First-principles data

compound & case & theory & bond-breaking Ir···N distance [Å] & Mayer bond index of the breaking Ir···N bond & bond-breaking Si···Cl distance [Å] & Mayer bond index of the breaking Si···Cl bond & interatomic distance R(Ir-Cl) of the incipient bond [Å] & Mayer bond order of the developing iridium–chlorine bond \\
\hline
transition state of the gas-phase ligand exchange Ir(Me-amd)(CO)2 + SiH2Cl2 → IrCl(CO)2 + SiH2ClN(C(CH3)(NCH3))(CH3) & singlet path; Me-amd: N,N'-dimethylacetamidinate & ωB97X-D3(BJ) & 2.09 & 0.87 & 2.19 & 0.94 & 3.23 & 0.11 \\